DFT results

Calculations on cyclic surface species [C(CH₂CH₃)CH₂CH₂CH₂CH] on the Al termination of NiAl(100) with rev-vdW-DF2 yield a zero-point energy change on adsorption of -0.06 eV, a net Bader charge on the adsorbate of -1.46 e, a work function change on adsorption (one adsorbate per 1.0 nm²) of -0.34 eV and a highest harmonic wavenumber of the adsorbate of 3000 cm-1.
Calculations on Al(CH3CH(CH2)CH3)2Cp adsorbed on Al-terminated D023-ZrAl3(110) with rev-vdW-DF2 (remark: some starts fell apart, so it may be short-lived) yield a zero-point energy change on adsorption of -0.03 eV, a net Bader charge on the adsorbate of -0.83 e, a work function change on adsorption (one adsorbate per 2.45 nm²) of -0.22 eV and a highest harmonic wavenumber of the adsorbate of 3149 cm-1.
Calculations on Al(dmap)I2 adsorbed on Al-terminated Ni2Al3(10-11) (dmap: 1-dimethylamino-2-propoxide) with rev-vdW-DF2 (remark: some starts fell apart, so it may be short-lived) yield a zero-point energy change on adsorption of -0.01 eV, a net Bader charge on the adsorbate of -1.26 e, a work function change on adsorption (one adsorbate per 1.93 nm²) of -0.73 eV and a highest harmonic wavenumber of the adsorbate of 3075 cm-1.
With rev-vdW-DF2, we obtain for RuCl₃ on Al/Ru-terminated RuAl(110) (remark: some starts fell apart, so it may be short-lived) a zero-point energy change on adsorption of 0.03 eV, a net Bader charge on the adsorbate of -1.66 e, a work function change on adsorption (one adsorbate per 1.01 nm²) of 0.14 eV and a highest harmonic wavenumber of the adsorbate of 278 cm-1.